DFT results

hexagonal Nb2CrFe3 (space group P6_3/mmc, no. 194) (+2.4% [0001] uniaxial strain, lateral dimensions fixed) was studied in DFT (PBEsol), where its near-Fermi-level density of states (DOS, window half-width ≈ 0.4 eV) equals 1.364 states/eV per atom, its degree of spin polarisation around E_F equals -11.76 %, its highest spin moment of any atom equals 0.866 μ_B, its E_strained − E_unstrained equals 8.416 meV/atom and its uniaxial normal stress (compression negative) equals 8.465 GPa. Within PET-OMat-S (machine-learned potential), Ti3MoAl2 (space group P-3m1) is found to have an average volume per atom of 16.1 Å³ per atom.